Calculations on InGa4N5 [#119] with SevenNet-l3i5 (machine-learned potential) yield a bulk elastic modulus of 163 GPa.